HfVTe4 (#10); r²SCAN+SOC; MCA constant: 0.12 MJ/m³; magnetocrystalline anisotropy energy: 0.13 meV per magnetic atom
HfFeGe (#139); r²SCAN+SOC; μ_orb of Fe (spins ∥ c): 0.064 μ_B; orbital contribution to the Hf magnetic moment with spins oriented along the a axis: -0.021 μ_B
Sr2InTaO6 (P21/c), Ti on Ta's site, in the growth that favours it most; r²SCAN with HSE06 band edges (remark: further charges may be stable); defect formation energy with EF halfway between the VBM and CBM: -0.24 eV
Bi2SbTe3 (#164), Sb-121 Moessbauer spectrometry; r²SCAN+rVV10; electric quadrupole interaction parameter eQV_zz for antimony: -0.17 mm/s; electric field gradient Vzz at Sb: 0.39 ×10²¹ V/m²
ZrVSi2O7 (#5); r²SCAN+U; rms vibrational amplitude of zirconium along a single axis at T = 298 K: 0.059 Å; rms vibrational amplitude of vanadium along a single axis at T = 298 K: 0.068 Å; rms vibrational amplitude of silicon along a single axis at T = 298 K: 0.061 Å; rms vibrational amplitude of oxygen along a single axis at T = 298 K: 0.085 Å
D022 VNi3; r²SCAN0; ΔEf: 0.0 eV per atom
lanarkite-type Pb2O(SeO4); r²SCAN; polaron mass for electrons: 1.9 m0
ScPt2Ga (#63); r²SCAN; electric field gradient Vzz at Pt: 22.6 ×10²¹ V/m²; (Vxx − Vyy)/Vzz at the Pt site: 0.82
calcium scandium oxide (CaSc2O4) (#62), neutral V_{Sc}, site 4c at 0.07 0.25 0.39, Sc-rich; r²SCAN (remark: ends as Ca on Sc's site beside a vacancy of Ca); defect formation energy: 13.0 eV
A-type yttrium sesquioxide, Ho_{Y}, in the growth that favours it most; r²SCAN with HSE06 band edges (remark: further charges may be stable); defect formation energy with EF halfway between the VBM and CBM: 0.22 eV
InSbO4 (P21/c), interstitial In, in the growth that favours it most; r²SCAN with HSE06 band edges (remark: further charges may be stable); defect formation energy with EF halfway between the VBM and CBM: 0.02 eV
K3Ac2NpSe6 (#12); r²SCAN+rVV10; computed SOC-corrected band gap: 1.22 eV
Sc2NiPt2Cu (#72); r²SCAN; electric field gradient Vzz at Pt: -17.9 ×10²¹ V/m²; (Vxx − Vyy)/Vzz at the Pt site: 0.13
InN (0001)A with a BaS3 (100) overlayer; r²SCAN+rVV10; interface dipole: -0.62 eV
MnPdAu4 (C2/m); r²SCAN; (Vxx − Vyy)/Vzz at the Mn site: 0.18
RuIr3Si2 (Pmc21); r²SCAN; (Vxx − Vyy)/Vzz at the Ru site: 0.53